crystal; symmetry; method; remark; result
ScTiIr; Pnma; r²SCAN; -; "C44 43.0 GPa; C55 29.1 GPa; C66 40.2 GPa"
CaCoGa₄; Pmma; r²SCAN; -; "C44 69.4 GPa; C55 45.6 GPa; C66 68.6 GPa"
ScV₆Sn₆; P6/mmm; r²SCAN; -; "C11 255 GPa; C12 79.5 GPa; C13 57.6 GPa; C33 256 GPa; C44 77.3 GPa"
ordered In₀.₅Ga₀.₅; Pmmn; r²SCAN; elastically unstable; "C44 15.9 GPa; C55 -5.8 GPa; C66 1.0 GPa"
NbON; C2/m; r²SCAN; -; "C44 43.8 GPa; C55 50.8 GPa; C66 49.3 GPa; C15 9.3 GPa; C25 -12.6 GPa; C35 -4.3 GPa"
Y₄PdZn₂Al; R-3m; r²SCAN; -; "C11 122 GPa; C12 52.9 GPa; C13 40.2 GPa; C33 138 GPa; C44 35.5 GPa; C14 -10.7 GPa"
Co₃Ir₂; C2/m; r²SCAN; -; "C11 352 GPa; C12 196 GPa; C13 101 GPa; C22 301 GPa; C23 164 GPa; C33 359 GPa"
AgSnNb₂S₄; P-3m1; r²SCAN; -; "C11 152 GPa; C12 43.3 GPa; C13 36.5 GPa; C33 228 GPa; C44 10.6 GPa; C14 0.2 GPa"
FeH₂C₈O₈F₁₂; P-1; r2SCAN+U+rVV10; -; "C44 4.9 GPa; C55 7.2 GPa; C66 11.0 GPa; C14 1.8 GPa; C15 -1.7 GPa; C16 -1.4 GPa"
C₁₁H₁₆ClN₅O₂; Cc; r2SCAN+rVV10; -; C46 2.3 GPa
Ba₃Te₂O₉; P6₃/mmc; r²SCAN; -; "C11 145 GPa; C12 59.7 GPa; C13 38.3 GPa; C33 125 GPa; C44 25.6 GPa"
Ca4Ag2Au; R-3m; r²SCAN; -; "C11 45.3 GPa; C12 28.1 GPa; C13 26.8 GPa; C33 47.2 GPa; C44 13.7 GPa; C14 2.7 GPa"
C₁₆H₂₂O₂; P-1; r2SCAN+rVV10; -; "C24 0.7 GPa; C25 -2.9 GPa; C26 -1.7 GPa; C34 -2.4 GPa; C35 3.1 GPa; C36 -1.2 GPa"
Ti3NbSb; P-1; r²SCAN; -; "C24 -4.8 GPa; C25 6.8 GPa; C26 19.5 GPa; C34 4.3 GPa; C35 -4.3 GPa; C36 -3.6 GPa"
anorpiment (As₂S₃); -; r2SCAN+rVV10; -; "C11 54.6 GPa; C12 20.7 GPa; C13 2.2 GPa; C22 30.0 GPa; C23 6.9 GPa; C33 28.1 GPa"
Al₂SnOCl₆; P2₁/c; r2SCAN+rVV10; -; C46 -0.5 GPa
RbSb₂Se₄; P-1; r2SCAN+rVV10; -; "C45 -2.9 GPa; C46 4.8 GPa; C56 -2.6 GPa"
TiCoSn; Pnma; r²SCAN; -; "C11 116 GPa; C12 85.8 GPa; C13 88.5 GPa; C22 193 GPa; C23 96.3 GPa; C33 217 GPa"
K₄Ni₃O₆; P1; r2SCAN+U; -; "C24 -1.3 GPa; C25 1.0 GPa; C26 -13.3 GPa; C34 2.8 GPa; C35 6.3 GPa; C36 5.8 GPa"
Ti₂Ni₂Cu₂InAl; P-4m2; r²SCAN; -; "C11 268 GPa; C12 67.6 GPa; C13 134 GPa; C33 201 GPa; C44 97.7 GPa; C66 34.4 GPa"
C₅H₁₄Cl₄N₃Sb; P-1; r2SCAN+rVV10; -; "C45 -2.0 GPa; C46 0.0 GPa; C56 1.2 GPa"
Cs5S2F; C2/c; r2SCAN+rVV10; -; "C11 30.6 GPa; C12 15.2 GPa; C13 10.0 GPa; C22 33.1 GPa; C23 19.3 GPa; C33 18.5 GPa"
SrUO4; R-3m; r²SCAN; -; "C11 210 GPa; C12 148 GPa; C13 96.4 GPa; C33 225 GPa; C44 89.7 GPa; C14 9.1 GPa"
HfTiAuN; Cmcm; r²SCAN; -; "C44 132 GPa; C55 108 GPa; C66 47.6 GPa"
BaCa₂Ag₂; P2₁/m; r²SCAN; -; "C11 39.8 GPa; C12 18.9 GPa; C13 18.9 GPa; C22 38.2 GPa; C23 23.9 GPa; C33 30.6 GPa"
TiCl₃; C2/c; r2SCAN+U+rVV10; -; C46 -1.4 GPa
Li7Ge2; Cmmm; r²SCAN; -; "C44 10.6 GPa; C55 39.7 GPa; C66 44.3 GPa"
Mn₃Fe₅; Cmmm; r²SCAN; -; "C11 236 GPa; C12 24.1 GPa; C13 118 GPa; C22 229 GPa; C23 101 GPa; C33 142 GPa"
TiTa2Nb2B6; Cmmm; r²SCAN; -; "C44 243 GPa; C55 263 GPa; C66 222 GPa"
Ta₆FeGa; Pm-3; r²SCAN; -; "C11 379 GPa; C12 98.1 GPa; C44 73.9 GPa"
FeW₃(PO₄)₆; P1; r2SCAN+U; -; "C11 126 GPa; C12 22.4 GPa; C13 49.0 GPa; C22 120 GPa; C23 47.3 GPa; C33 70.9 GPa"
GeS; P2₁/m; r2SCAN+rVV10; -; "C44 13.4 GPa; C55 16.1 GPa; C66 48.6 GPa; C15 -1.8 GPa; C25 4.6 GPa; C35 -8.0 GPa"